| compound | space group | system | method | remark | result |
|---|---|---|---|---|---|
| 4H-silicon carbide | - | S-vacancy pair (S_C–Va_C), at the h site of C and the k site of C, spin moment 0 μB in charge state +2 and 1 μB in charge state +1 | r2SCAN + one-dimensional multiphonon theory with HSE06 coupling | such values missed their lab check badly, and real capture can be far faster | direct multiphonon-emission cross section for valence-band hole capture at 300 K, q = +1 3.8e-18 cm² |
| HZO | Pc | Sc-vacancy pair (Sc_Hf–Va_O), O site, 2 Hf + 2 Zr neighbours at a mean 2.19 Å, net moment 1 μB at charge -2 and 0 μB at charge -3, metastable form at charge -3 | HISS + one-dimensional multiphonon theory with HSE06 coupling | the pair isn't bound at some charges; such values missed their lab check badly, and real capture can be far faster | electron trapping cross-section at 300 K, direct multiphonon mechanism, trap charge -2 before capture 1.1e-19 cm² |
| monoclinic hafnium oxide | P2_1/c | Sn-H pair (Sn_Hf–H_i), total magnetization (μB): 1 for q = 0, 0 for q = -1, metastable minimum for q = -1 | r2SCAN + one-dimensional multiphonon theory with HSE06 coupling | one charge is never the lowest (negative U); the host also self-traps holes; other routes probably dominate; such values missed their lab check badly, and real capture can be far faster | direct multiphonon-emission cross section for valence-band hole capture at 300 K, q = -1 1.1e-24 cm² |
| sapphire (alumina) | - | C-vacancy pair (C_Al–Va_O), total magnetization (μB): 0 for q = +1, 1 for q = 0, metastable minimum for q = +1 | DD-r2SCAN + one-dimensional multiphonon theory with HSE06 coupling | it has rearranged away from the named sites; one charge is never the lowest (negative U); such values missed their lab check badly, and real capture can be far faster | direct multiphonon-emission cross section for valence-band hole capture at 300 K, q = 0 1.4e-24 cm² |